With transition-state theory on r2SCAN+rVV10 (no better than guessing on published processes), we obtain for the initial uptake of Hf(NO3)4 after the inhibitor bis(dimethylamino)dimethylsilane (100 Pa; a full layer wherever it stays) on bare W(110) versus amorphous Si3N4 with 4.3 NH2 and 4.3 NH per nm² (precursor at 10 Pa) (remark: this method missed its lab check on sticking probabilities; first steps on ideal surfaces, not a film's selectivity; one patch of a glass that a learned potential made; the slab has a lower form; this approach missed its lab check on selectivity; uptake on Si3N4 may be too high; uptake on W(110) may be too high) a log10 uptake rate on W(110) minus log10 uptake rate on Si3N4 at 150 °C of 0.0, a log10 uptake rate on W(110) minus log10 uptake rate on Si3N4 at 250 °C of 0.7 and a log10 uptake rate on W(110) minus log10 uptake rate on Si3N4 at 350 °C of 1.7.